Calculated properties

HSE06 predicts that C on Al's site in alpha-AlF3 [R-3c] has a C–F nearest-neighbour bond length for charge -2 of 1.25 Å, a magnitude of the C displacement from its lattice site for defect charge -2 of 1.59 Å, a C–F nearest-neighbour bond length for charge -3 of 1.35 Å and a magnitude of the C displacement from its lattice site for defect charge -3 of 1.80 Å.